{"formula": "the aqueous cleavage of the Si-As bond of SiF3-AsH2 (a cluster model of arsenic-doped silicon) by F⁻", "case": "3 further explicit waters, etchant at 1 mol/L, associative path", "xc": "DLPNO-CCSD(T)/CBS//B3LYP-D4 plus ωB97M-V/SMD solvation", "remark": "this method missed its lab check", "free energy of intermediate 1 (adduct) at 25 °C with respect to the separated reactants [kJ/mol]": -16.4, "ΔG of TS2 vs. separated reactants (Si–O formation, 25 °C) [kJ/mol]": 8.2, "ΔG of the second intermediate vs. separated reactants (adduct, 25 °C) [kJ/mol]": 0.7, "TS3 free energy relative to infinitely separated reactants (Si–As scission with 2 H transfers, T = 25 °C) [kJ/mol]": 31.8, "free energy of the product complex with respect to the isolated reactants at 25 °C [kJ/mol]": -100.4}
{"formula": "hydroxylated wurtzite ZnO(10-10), with 3.0 terminal OH, 3.0 bridging OH and 3.0 H2O per nm²", "case": "reaction O-H* + MoO2Cl2 → O-MoO2Cl* + HCl (first ligand exchange), 1.34 nm² cell", "xc": "r2SCAN+rVV10", "remark": "other bonds change too", "ZPVE correction to ΔE‡ referenced to the adsorbed reactants [eV]": -0.16, "zero-point energy of the transition state relative to that of the isolated reactants [eV]": -0.13, "ZPE correction to the reaction energy from separated reactants to separated products [eV]": -0.14}
{"formula": "gallium aluminum phosphide (GaAl₃P₄)", "sg": "P4̄3m", "case": "gallium-site hafnium (HfGa), atomically ordered alloy, growth limit most favourable to defect formation, hafnium and gallium chemical potentials of -1.82 and 0 eV, respectively, measured from the elements", "xc": "r2SCAN with HSE06 band edges", "remark": "not checked against measurements", "formation energy in the +1 charge state with the Fermi level at the valence band maximum [eV]": 0.89, "formation energy in the -1 charge state with the Fermi level at the valence band maximum [eV]": 5.53, "formation energy with the Fermi level at midgap [eV]": 2.04}
{"formula": "(101) surface of α-cristobalite SiO₂ with a single-silanol density of 4.9 nm⁻²", "case": "C atom (in a molecule with no bond to the surface; bonded to 3 H and N) of intact adsorbed MeNH2, surface concentration Γ = 0.61 nm⁻²", "xc": "PBEsol ΔSCF on r2SCAN+rVV10 geometries", "remark": "not checked against measurements", "core-level C 1s binding-energy shift (relative to C bonded to 3 H and N in gaseous MeNH2) [eV]": -0.09}